Simulation summary

At the r2SCAN+rVV10 level, the (111) cubic Pr3AlN surface [Pm-3m] (top layer N, then Pr3Al and, on the other side, top layer Pr3Al, then N) shows a surface energy averaged over both terminations of 1.49 J m-2 and a mean tensile surface stress τ (in-plane average) of 0.7 N/m. According to DFT (r2SCAN), the (111) D03 Fe3Ga surface (top layer Fe, then Ga and, on the other side, top layer Fe, then Fe and Ga) has a surface energy averaged over both terminations of 2.19 J m-2 and a mean tensile surface stress τ (in-plane average) of -0.3 N/m. According to DFT (r2SCAN), the (310) surface of Sr2DyCu2GaO7 [Ima2] (ending in Ga over O and, on the other side, ending in Cu over Cu and SrO2) has a surface energy averaged over both terminations of 1.32 J m-2 and a mean tensile surface stress τ (in-plane average) of 0.5 N/m. According to DFT (r2SCAN), the (111) inverse perovskite Sc3AlC surface (top layer C, then Sc3Al and, on the other side, top layer Sc3Al, then C) has a surface energy averaged over both terminations of 2.27 J m-2 and a mean tensile surface stress τ (in-plane average) of 0.0 N/m. According to DFT (r2SCAN), the (10-11) hexagonal CaNiAs surface [P-6m2] (top layer Ni, then Ca and, on the other side, top layer As, then Ca) has a surface energy averaged over both terminations of 1.01 J m-2 and a mean tensile surface stress τ (in-plane average) of 0.5 N/m. At the DFT (r2SCAN) level, the (100) tetragonal CaMg4Si3 surface [P4/mmm] (top layer Mg2Si2, then CaMg2Si and, on the other side, top layer CaMg2Si, then Mg2Si2) shows a surface energy averaged over both terminations of 0.96 J m-2 and a mean tensile surface stress τ (in-plane average) of 0.6 N/m. According to r2SCAN+rVV10, the (100) tetragonal Y5AlTe4 surface [I4/m] (top layer half a plane of YTe, then YAl and, on the other side, top layer half a plane of YTe, then Te) has a surface energy averaged over both terminations of 0.90 J m-2 and a mean tensile surface stress τ (in-plane average) of 0.9 N/m. According to DFT (r2SCAN), the (001) tetragonal Sr2Rh4GaSb3 surface [P-4m2] (top layer half a plane of Sr, then Rh and, on the other side, top layer half a plane of Sr, then Sb) has a surface energy averaged over both terminations of 1.11 J m-2 and a mean tensile surface stress τ (in-plane average) of 0.5 N/m. At the DFT (r2SCAN) level, the (101) orthorhombic ordered W0.75Mo0.25 surface [Immm] (top layer Mo, then W and, on the other side, top layer W, then W and W) shows a surface energy averaged over both terminations of 3.86 J m-2 and a mean tensile surface stress τ (in-plane average) of 3.8 N/m. According to DFT (r2SCAN), the (103) tetragonal LaMnNiGe2 surface [I-4m2] (top layer Mn, then Ge and, on the other side, top layer Ni, then Ge) has a surface energy averaged over both terminations of 1.08 J m-2 and a mean tensile surface stress τ (in-plane average) of 0.9 N/m. According to DFT (r2SCAN), the (11-3) monoclinic ZnBeSe2 surface [Cm] (top layer Se, then ZnBeSe and, on the other side, top layer ZnBeSe, then Se) has a surface energy averaged over both terminations of 0.46 J m-2 and a mean tensile surface stress τ (in-plane average) of 0.4 N/m. According to DFT (r2SCAN), the (100) tetragonal LaPtGa2Al4 surface [P4/mmm] (top layer LaPtAl2, then Ga2Al2 and, on the other side, top layer Ga2Al2, then LaPtAl2) has a surface energy averaged over both terminations of 1.34 J m-2 and a mean tensile surface stress τ (in-plane average) of 1.8 N/m.